Crystal & Space group & Method & Result \\
\hline
BiMgSbSr2 & Cmc2_1, orthorhombic & r²SCAN+rVV10 shifted to the HSE06 gap & a-axis refractive index at 589 nm 4.29; refractive index along the b axis at 589 nm 3.95; c-axis refractive index at 589 nm 3.80 \\
SSe2 & C2, monoclinic & r²SCAN+rVV10 & elastic constant C46 5.7 GPa \\